Calculated properties

compound, system, method, remark, result
a 5-layer stack of MoS2 in AbA BcB AbA BaB AcA stacking, "sites lettered from the bottom, anions in capitals", optB86b-vdW, not checked against measurements, VBM relative to the vacuum level above -5.543 eV; conduction band edge with respect to the vacuum level above the slab -4.571 eV
Ge_Si accompanied by added H near the interface of an a-SiO₂ layer on a-InGaZnO₄ (model #2), 2.5 Å into the a-SiO₂ from interface 1, HSE, one site in one model; not checked against measurements, "binding energy Eb referenced to an isolated H atom, positive for a bound state, for the Fermi level at the valence band maximum of amorphous InGaZnO₄ 5.05 eV; energy required to remove the H atom to a free atom, with the Fermi level at midgap of amorphous InGaZnO₄ 3.74 eV; dissociation energy for release of a free H atom, EF = E_CBM of a-InGaZnO₄ 2.43 eV"
amorphous In-Ga-Zn oxide (In:Ga:Zn = 1:1:4), "O atom (neighbours Ga at 1.82 Å (which has 3 O), Ga at 1.89 Å (4 O), Zn at 2.03 Å (5 O); 2.74 Å from the defect) at an O vacancy (charge +1; the missing O was bonded to 1 In, 1 Ga and 1 Zn; nearest metals Ga at 1.7 Å, In at 2.1 Å, Zn at 2.4 Å, In at 3.5 Å and In at 3.5 Å)", LAK on r2SCAN geometries, not checked against measurements; a learned potential made the glass; it may ionize in a larger cell; this form is never the stable one in HSE06, ¹⁷O isotropic hyperfine coupling constant -97.0 MHz; principal value of A(¹⁷O) with the smallest magnitude -86.0 MHz; ¹⁷O hyperfine tensor eigenvalue of second-largest magnitude -86.0 MHz; ¹⁷O hyperfine principal value (largest in magnitude) -118 MHz
single adatom of Au on a one-layer-thick WSe₂ sheet, -, GGA-PBEsol, the same calculation in r2SCAN+rVV10 missed its lab check on metal adatoms, "E_ads (vs. isolated atom, negative = bound) -1.014 eV"
"ZrO₂ in the antipolar Pbca structure, dual-substituted on the cation sublattice with 3.12% In and 3.12% Nb", "unstressed, disorder represented by a single Zr₃₀InNbO₆₄ quasirandom cell", GGA-PBEsol, not checked against measurements, energy relative to the polar orthorhombic Pca2_1 phase -11.4 meV per formula unit
clean h-La₂O₃(0001), "reaction La(acac)3* + 3 H* (on O) → La vacancy holding 3 H + La(acac)3(g) at a top La atom (originally bonded to 6 O), cell area 1.20 nm²", r2SCAN+rVV10, not checked against measurements; a state may be metastable; crowded by its periodic images, E_des(etch product) 4.53 eV
interstitial oxygen in amorphous indium gallium zinc oxide (In:Ga:Zn = 3:2:1), "at a site where it rests at charge 0 as a peroxide ion, with O bonded to Ga at 1.94 Å, Ga at 2.00 Å, and O bonded to Zn at 1.97 Å, Zn at 2.35 Å", r²SCAN, "a learned potential made the glass; not checked against measurements, and a related check on crystals missed; one site in one model", (−2/0) transition level above the valence band 0.68 eV
"indium gallium oxide (amorphous, 3 In per 1 Ga)", "Ga atom (neighbours O at 1.80, 1.84 and 1.85 Å; H at 1.62 Å; nearest metal Ga at 3.15 Å; 1.62 Å from the defect) at an O vacancy holding two H (charge 0; as two H on metals; the missing O was bonded to 2 In and 2 Ga; nearest metals Ga at 2.1 Å, In at 2.1 Å, Ga at 2.2 Å, In at 2.5 Å and Ga at 3.3 Å)", LAK on r2SCAN geometries, such values missed their lab check; a learned potential made the glass, ⁷¹Ga C_Q -13.8 MHz; EFG asymmetry parameter η 0.31
isolated Pb atom on a suspended pristine 1T-TiS₂ monolayer, -, HSE06+rVV10 on r2SCAN+rVV10 geometries, not checked against measurements, barrier to cross the sheet from its landing position 4.85 eV
F_O defect in a-In-Ga-Zn-O with a cation ratio of In:Ga:Zn = 2:1:2, "on O site, pre-defect bond distances to Zn/In/In = 1.98/2.08/2.09 Å", HSE, a learned potential made the glass; not checked against measurements; one site in one model, "O-vacancy filling reaction energy vs. ½F₂ (q_empty = 0, q_filled = +1, EF at CBM, favorable below zero) -4.51 eV; O-vacancy filling reaction energy vs. ½F₂ (q_empty = +2, q_filled = +1, EF at CBM, favorable below zero) -4.31 eV"
dissociation step *Al(C2H5)Cl2 → *AlCl2 + *C2H5 on the (111) facet of Al3Sc terminated by both Al and Sc, -, r2SCAN+rVV10//rev-vdW-DF2, this method puts whole depositions too far uphill, reaction energy with each species adsorbed separately 0.11 eV
the aqueous cleavage of the Ti-N bond of Ti(OH)3-NHTi(OH)3 (a cluster model of the oxidised surface of a nitride of Ti) by H2O2 (keeping its O-O bond), "3 further explicit waters, etchant at 1 mol/L, a path on which the metal first binds the new group", ωB97M-V/SMD//B3LYP-D4, "this method missed its lab check; the change with temperature is unreliable; the metal has fewer neighbors than in many solids, so may react far more easily than its film; the metal may hold too few waters; ωB97M-V's barriers on metals are below measured ones; forms with a further bridge, which can be much lower, were left out", Gibbs free energy barrier at 80 °C (largest rise from the reactants or any preceding minimum) 49.7 kJ/mol; decadic logarithm of the Eyring–Polanyi rate per bond in s⁻¹ at 80 °C with etchant at 1 mol dm⁻³ 5.5